Computed values

## monoclinic Pb6S5Se (No. 10), point defect In_Pb (site 1 of 4), substitution level 1/12
DFT-PBEsol results
calculated gap between filled and empty levels: 0.000 eV
calculated widest gap near the Fermi level: 0.338 eV

## trigonal Al4As3Bi (No. 156), point defect Va_As^0 (site 1 of 3), supercell of 32 atoms
hybrid DFT (HSE06) results
remark: doubtful: the step to a band edge, which was taken from another method's bands, may not hold here
calculated gap between filled and empty levels: 0.000 eV

## tetragonal ZnCdMg2O4 (No. 123), point defect N_O (next to 2 Cd and 4 Mg), substitution level 1/16
DFT-PBEsol results
calculated gap between filled and empty levels: 0.000 eV

## trigonal Ga2InAsSb2 (No. 156), point defect As_Ga^0 (next to 4 Sb), supercell of 24 atoms
DFT (LDA) results
calculated gap between filled and empty levels: 0.000 eV